First-principles data

A Ru interstitial defect in alpha-quartz germania (P3$_{1}$21) (ground-state configuration along the migration path) was studied in PBEsol (remark: not checked against measurements), where its defect relaxation volume in charge state +1 at E$_{F}$ = E$_{VBM}$ equals 10.4 Å³ and its relaxation volume for q = +1, E$_{F}$ at the CBM equals 15.4 Å³.